First-principles data

hybrid DFT (HSE06) predicts that the S–vacancy complex (S_As–V_In) in CuAu-I ordered GaInAs2 (P-4m2) (compositionally ordered alloy) (remark: v_In can rearrange into a lower defect) has a binding energy (p-type limit, E_F = E_v, positive means attraction) of 0.66 eV, a binding energy (E_F = E_v + E_g/2, positive means attraction) of 0.89 eV, a binding energy (n-type limit, E_F = E_c, positive means attraction) of 1.18 eV and a binding energy (neutral defects, positive means attraction) of 1.28 eV.
r2SCAN+U gives the (10-10) facet of NiZnSrF6 (P-31c) (terminated by Zn (out of ZnNi), with a half layer of F, a half layer of F, Ni (out of ZnNi) and Sr2F4 beneath) an occupied surface-state level above the bulk VBM of 0.49 eV, an unoccupied surface-state position below the conduction band edge of 0.26 eV and an isotropic surface stress f (tensile positive) of 0.0 N/m.
r2SCAN with HSE06 band edges gives an Al antisite on the B site in Ba8Al10O41B12 (P-1) (most favourable growth environment for this defect, position 2i, (x, y, z) = (0.4, 0.72, 0.65)) (remark: further charges may be stable) an energy of formation for net charge 0 with the electron chemical potential at the VBM of 0.91 eV, an energy of formation for net charge -1 with the electron chemical potential at the VBM of 6.78 eV and an energy of formation for net charge -2 with the electron chemical potential at the VBM of 12.49 eV.
DFT (r2SCAN) predicts that the (111) surface of half-Heusler ScNiBi (F-43m) (ending in Bi over Ni, from the bulk band edges) has an ionization energy of 4.63 eV.